Computed values

An O atom (bonded to 3 Ga at 1.85 to 1.95 Å) in a-Ga-Zn-O (cation ratio Ga:Zn = 5:1) (quenched sample no. 3, free of defects) was studied in HSE06 on r2SCAN geometries (remark: such values missed their lab check; a learned potential made the glass), where its quadrupole coupling C_Q of ¹⁷O equals 5.17 MHz.
Within rev-vdW-DF2//r2SCAN+rVV10, the ligand transfer F* + GaCl3 → Cl* + GaFCl2, which hands Cl to a top Al atom (originally bonded to 3 O and 3 F) on fluorinated α-Al2O3(0001), with 15.3 F per nm² (1.37 nm² cell) (remark: not checked against measurements; a surface atom is also pulled from its site; the product has a lower form) is found to have a reaction energy (from the separated reactants to the separated products) of 2.84 eV and a desorption energy of the gaseous product of 1.28 eV.
Within r2SCAN+rVV10//rev-vdW-DF2, the CH3CH2I* → CH3CHI* + H* step on the (0001) facet of Ru precovered with 1.3 COD per nm² (1.59 nm² cell, cod: 1,5-cyclooctadiene) (remark: the same calculation in rev-vdW-DF2 missed its lab check on clean surfaces' barriers; a lower path, on which other bonds change too, may exist; a reactant or product has no intact minimum; further bonds break past the saddle) is found to have an activation barrier from the adsorbed reactant of 0.88 eV.
a single Pt adatom on Ti(0001) with both in-plane lattice constants reduced by 1.5% was studied in transition-state theory on PBEsol (remark: not checked against measurements; the program warned about an electronic state), where its rate per path of hopping in the easiest direction (25 °C) equals 4.9e+07 s⁻¹, its rate per path of hopping in the easiest direction (100 °C) equals 4.2e+08 s⁻¹, its rate per path of hopping in the easiest direction (250 °C) equals 4.8e+09 s⁻¹ and its rate per path of hopping in the easiest direction (400 °C) equals 1.9e+10 s⁻¹.
the gas-phase oxidative addition Rh(acac) + HF → RhH(acac)F (acac: acetylacetonate) was studied in transition-state theory with Eckart tunneling on PW6B95-D3(BJ)//ωB97X-D3(BJ) (remark: the same calculation in ωB97M-V missed its lab check on rates; a ground state's spin is unsure; needs a change of spin, so may be far slower; another path, which needs no crossing of spins, may set the rate; may be far slower at low pressure), where its log10 of the rate constant in cm³ molecule⁻¹ s⁻¹ (100 °C, singlet path, high-pressure limit) equals -13.3, its log10 of the rate constant in cm³ molecule⁻¹ s⁻¹ (200 °C, singlet path, high-pressure limit) equals -13.3, its log10 of the rate constant in cm³ molecule⁻¹ s⁻¹ (300 °C, singlet path, high-pressure limit) equals -13.3 and its log10 of the rate constant in cm³ molecule⁻¹ s⁻¹ (400 °C, singlet path, high-pressure limit) equals -13.3.
Ti(NMe2)4 adsorbed on GaN(0001), with OH on three in four of the top Ga atoms and H2O on the rest (coverage 0.95 per nm², reacted: TiC8H25N4 (with H from the surface, on O)) was studied in ωB97M-V//r2SCAN+rVV10 (remark: not checked against measurements; the slab has an unscreened polarization field; the surface is metastable, as it has a lower form; other products may be lower), where its reactive adsorption energy from the gas (negative if exothermic) equals -1.28 eV.
The complex formed by Al at the Ti position and F at the O position in tetragonal STO (charge 0, on the O site with 2 Ti at 1.96 Å and 4 Sr at 2.76 Å, atom: F with 1 Al at 1.95 Å, 1 Ti at 2.21 Å and 4 Sr at 2.71 to 2.84 Å, part of the defect) was studied in DFT-r2SCAN, where its Bader charge of F (ground state) equals -0.89 e.
The complex formed by Sr at the Hf position and W at the Hf position in baddeleyite-type hafnia (charge -1, spin 1/2, about C1 symmetry, nucleus: W with 7 O at 1.88 to 2.23 Å, part of the defect and with the most spin) was studied in PBEsol on HSE06 geometries (remark: transition-metal guests' couplings missed their lab check; the orbital term is left out, and may be large; the isotropic part lacks core polarization), where its axial ¹⁸³W hyperfine coupling b (A∥ = a + 2b) equals -30.1 MHz.
Sn at the Al position in w-aluminum nitride (charge 0, spin 1/2, about Cs symmetry, nucleus: Al with 4 N at 1.89 to 1.90 Å, 5.24 Å from the atom with the most spin, mean of 2 alike) was studied in DFT-HSE06 (remark: this charge is never the stable one; the isotropic part lacks core polarization), where its isotropic ²⁷Al hyperfine coupling a equals 10.7 MHz and its axial ²⁷Al hyperfine coupling b (A∥ = a + 2b) equals 0.47 MHz.
Si randomly substituted for Al in ruthenium aluminide (RuAl) [Pm-3m] (c = 11.8/100 per lattice site, or 24% relative to Al sites only, static ions, directional average) was studied in LDA + Kubo-Greenwood on PBEsol geometries, where its residual resistivity equals 4.2 μΩ cm and its residual resistivity per defect concentration equals 0.36 μΩ cm per % of sites.
Re on Ga's site in InGaZnO4 [P2/m] (Ga and Zn ordered in rows, charge +1, spin 3/2, about C1 symmetry, nucleus: Ga with 4 O at 1.88 to 1.92 Å, 3.18 Å from the atom with the most spin) was studied in r2SCAN on HSE06 geometries, where its quadrupole coupling eQVzz/h of ⁶⁹Ga equals -11.5 MHz and its net spin on the atom (in its Voronoi cell) equals 0.015 electrons.
Mn at the Ti position in Ti2CN [I41/amd] (alloy with ordered site occupancies) was studied in PBEsol on r2SCAN geometries (remark: not checked against measurements), where its solution energy (against bulk Mn and bulk Ti) equals 3.33 eV.
The O atom (of those within 4 Å) whose 1s level changes most at an O vacancy (charge +2) in amorphous In-Ga-Zn-O (In:Ga:Zn = 5:1:3) was studied in r2SCAN with half a core hole (remark: such values missed their lab check; a learned potential made the glass; some sites aren't minima in HSE06; some sites include a lasting rearrangement of the glass), where its onset of the O K-edge absorption (where the cross-section reaches 0.25 Mb, with 1 eV broadening, calibrated to ZnO's measured peak, mean over 27 sites) equals 531.39 eV, its onset of the O K-edge absorption (where the cross-section reaches 0.25 Mb, with 1 eV broadening, calibrated to ZnO's measured peak, lowest of 27 sites) equals 530.64 eV, its onset of the O K-edge absorption (where the cross-section reaches 0.25 Mb, with 1 eV broadening, calibrated to ZnO's measured peak, highest of 27 sites) equals 532.20 eV, its scatter (1σ) of the onset of the O K-edge absorption (over 27 sites) equals 0.42 eV, its onset of the O K-edge absorption (where the cross-section reaches 0.25 Mb, with 1 eV broadening, calibrated to ZnO's measured peak, mean over the 6 sites where it's bonded to 2 In and 2 Zn) equals 531.10 eV and its onset of the O K-edge absorption (where the cross-section reaches 0.25 Mb, with 1 eV broadening, calibrated to ZnO's measured peak, mean over the 5 sites where it's bonded to 3 In and 1 Zn) equals 531.36 eV.
InAlP2 (P-4m2) with Ge on 12.5% of the Al sites (1.4×10²¹ cm⁻³) (ordered alloy, periodic array of neutral dopants, at the undoped r2SCAN lattice, no spin-orbit coupling) was studied in DFT-r2SCAN (remark: not checked against measurements), where its share of the conduction band edge on Ge equals 4.8 % and its spin splitting of the conduction band edge (minority minus majority) equals 0.027 eV.
Within LAK on r2SCAN geometries, an O atom (bonded to 3 Ga; 2.29 Å from the defect) at interstitial H (charge -1; as a hydroxyl; nearest metals Ga at 2.4 Å, Ga at 2.5 Å, Ga at 2.8 Å, Ga at 3.0 Å and Ga at 3.0 Å) in amorphous form of Ga2O3 (remark: such values missed their lab check; a learned potential made the glass; metals trap two of the electrons; includes a lasting rearrangement of the glass) is found to have a quadrupole coupling C_Q of ¹⁷O of 5.65 MHz.
The complex formed by Si at the Ga position and Si at the Ga position in zinc blende gallium(III) phosphide (charge +1, spin 1/2, about C2v symmetry, nucleus: Si with 4 P at 2.28 to 2.31 Å, part of the defect and with the most spin, mean of 2 alike) was studied in DD-PBE0 on HSE06 geometries (remark: the isotropic part lacks core polarization), where its isotropic ²⁹Si hyperfine coupling a equals -320 MHz and its axial ²⁹Si hyperfine coupling b (A∥ = a + 2b) equals -11.5 MHz.
An In atom (neighbours O at 2.12, 2.15, 2.16, 2.20, 2.22 and 2.26 Å; nearest metal Ga at 3.09 Å; 4.85 Å from the defect) at an O vacancy holding one H (charge 0; as H on metal; the missing O was bonded to 1 In and 2 Ga; nearest metals Ga at 1.9 Å, In at 2.2 Å, Ga at 2.3 Å, Ga at 3.1 Å and Ga at 3.5 Å) in a-In-Ga-O (cation ratio In:Ga = 1:5) was studied in HSE06 on r2SCAN geometries (remark: not checked against measurements; a learned potential made the glass; this method's Ga and In couplings were 30 to 70% too small in two measured radicals; the isotropic part lacks core polarization; this form is never the stable one in HSE06), where its isotropic ¹¹⁵In hyperfine coupling equals 81.2 MHz, its principal ¹¹⁵In hyperfine value (smallest in size) equals 78.9 MHz, its principal ¹¹⁵In hyperfine value (middle in size) equals 79.2 MHz and its principal ¹¹⁵In hyperfine value (largest in size) equals 85.5 MHz.
The band of the Si-O stretch of OH bonded to Si (2 modes per cell) at the reacting site before the step Hf-O-H* + GaMe3 → Hf-O-GaMe2* + CH4 (earlier: HfCl4 binds at O-H and loses Cl as HCl, then H2O replaces the grafted group's Cl with OH, releasing HCl (three times)) on (101)-oriented alpha-cristobalite SiO2 with 4.9 Q3 Si-OH surface sites per nm² (computational cell 1.6 nm² in area) was studied in r2SCAN+rVV10 (remark: such values missed their lab check in r2SCAN+rVV10), where its harmonic wavenumber (intensity-weighted mean) equals 949 cm-1 and its harmonic wavenumber with D in place of H equals 956 cm-1.
Ta self-diffusion along the Σ3 (111)[1-10] symmetric tilt grain boundary in bcc Ta was studied in DFT-PBEsol (remark: the same calculation in r2SCAN missed its lab check; may depend on the cell's width), where its formation energy of the Ta self-interstitial equals 1.04 eV.
Within r2SCAN+rVV10, wurtzite GaN with Sr on 12.5% of the cation sites and Sn on 12.5% of the cation sites (stress-free, one quasi-random Ga36Sr6Sn6N48 cell, uniform polarization reversal through the layered hexagonal structure) is found to have a mean travel of the anions relative to the cations of 1.285 Å and an effective charge of an anion over its travel of -2.99 e.
Within r2SCAN+rVV10//rev-vdW-DF2, the reaction CH3NC(CH2)NCH2* → CH3NC(CH2)N* + CH2* on Al/Cu-terminated η2-CuAl(001) (axes b < c < a) (remark: the same calculation in rev-vdW-DF2 missed its lab check) is found to have an activation barrier from the adsorbed reactant of 1.52 eV.
The reaction La-O + CH3OH → La-OCH3 + H-O of one molecule with one La-O bond in amorphous LaAlO3 network (at one representative 2.33 Å La–O bond, attacked La coordinated by 7 O, leaving O by 1 Al and 2 La at 98° and 131° to that bond) was studied in PBE0-D3(BJ) on r2SCAN+rVV10 geometries (remark: a learned potential made the glass; the attacked bond doesn't fully break; a higher saddle may lie on the way), where its theoretical gap of the cell at Γ (at the transition state) equals 5.91 eV.
Within PBEsol on r2SCAN geometries, V substituting for Zr at the cation-centred (111) coherent twin boundary in zirconium mononitride (ZrN) [Fm-3m] (remark: not checked against measurements; this method finds another magnetic state) is found to have a segregation energy (on the site nearest the fault plane, negative if bound) of 0.309 eV and a segregation energy (on the lowest site near the fault, negative if bound) of 0.042 eV.
Within optB88-vdW//rev-vdW-DF2, SiH2I2 adsorbate on tetragonal MoSi2(112) (Si termination) precovered with (CH3)3CN at 2.4 nm⁻² (slab area 1.65 × 10⁻¹⁴ cm² per cell) (remark: the same calculation in rev-vdW-DF2 missed its lab check on clean surfaces) is found to have an adsorption energy (negative if bound) of -0.58 eV.